| Formula | System | Theory | Remark | Energy of co-adsorption of both molecules prior to reaction (exothermic negative) [eV] | Overall reaction energy (isolated reactants to isolated products) [eV] | net energy change from separated reactants to separated products at the best site located [eV] | Reaction energy ΔE_r (free reactants to adsorbed products, desorption excluded) [eV] | Desorption energy E_des of the volatile product [eV] |
|---|---|---|---|---|---|---|---|---|
| amorphous SiO2 surface with 4.1 fluorine atoms per square nanometer | etch step (*O)3SiF + HF(g) + NH3(g) → (*O)2SiF2 + *OH + NH3(g) (HF breaking the Si-O back bond, with NH3 as the proton's relay), at the Si that starts bonded to F at 1.56, O at 1.61, O at 1.62 and O at 1.64 Å, whose 1.64 Å bond breaks, 1.45 nm² cell | r²SCAN+rVV10 | not checked against measurements; one patch of a glass that a learned potential made; one site of one small amorphous model; the surface is metastable, as it has a lower form | -1.41 | -1.23 | -1.33 | -2.07 | 0.84 |